Calculated properties

* CuAlSSe (Pmm2): DFT-PBEsol lowest optical phonon at the zone centre (negative if imaginary) 80.09 cm⁻¹